DFT results

Crystal & Symmetry & Case & Theory & Remark & Result \\
\hline
Ga$_{3}$Zr & I4/mmm & - & DFT (LDA) & - & density of electronic states g(E) within roughly 0.2 eV on either side of the Fermi level 0.271 states/eV per atom; mean Fermi velocity ⟨v$_{F}$⟩ 7.450 10⁵ m/s \\
Ni3Al4 & C2/m & (001) surface, 4.6 Å film & DFT-PBEsol & doubtful: it includes the strain energy of another functional's geometry & surface energy γ 1.62 J/m^2 \\
titanium diantimonide & - & slab model of the (101) surface, ca. 11 Å thick, outermost antimony exchanged for tin & DFT-r2SCAN & - & calculated E$_{g}$ 0.00 eV \\
MoTiS$_{4}$ & P$\bar{6}$m2 & substitutional Se on the S site (next to 3 Ti), 1 of 16 replaced & GFN1-xTB (tight binding) & doubtful: it relaxed to a cell whose proportions differ from the given one's by over 8% & density of electronic states g(E) within roughly 0.4 eV on either side of the Fermi level 0.429 states/eV per atom \\
AuPtBa$_{2}$As$_{2}$ & P$\bar{6}$m2 & - & DFT-PBE & doubtful & density of electronic states g(E) within roughly 0.2 eV on either side of the Fermi level 0.356 states/eV per atom \\
C15 V$_{2}$Zr & Fd$\bar{3}$m & - & rev-vdW-DF2 & - & density of electronic states g(E) within roughly 0.4 eV on either side of the Fermi level 1.612 states/eV per atom \\
HfTa2C3 & P-3m1 & (10-10) surface, 11.0 Å film & DFT-PBEsol & - & average nearest-neighbor distance 2.113 Å; vertical distance between the film's topmost and bottommost nuclei 9.782 Å; separation of the closest pair of atoms 1.991 Å \\
Zr2TiSnN4Cl4 & Fmm2 & sheet, 1 layer & r²SCAN+D3(BJ) & - & cleaving energy 0.24 J/m^2 \\
manganese tungsten oxide & P2/c & (001) slab, thickness t = 10.0 Å & DFT-PBE & - & maximum atom-resolved spin moment 4.875 μ_B \\
Ru$_{2}$HfSrGe$_{2}$ & Pmn2$_{1}$ & (100) slab, thickness t = 4.4 Å & DFT-PBE & - & work function 2.99 eV \\
beta-plumbous oxide & Pbcm & isolated sheet, 2 monolayers & PBE+D3(BJ) & - & cleaving energy 0.41 J/m^2 \\
V$_{3}$Bi$_{3}$N$_{8}$ & Pm & neutral vanadium self-interstitial, 28-atom supercell, elemental reference states & SCAN & doubtful: it includes the strain energy of another functional's geometry & ΔE$_{f}$ -2.41 eV \\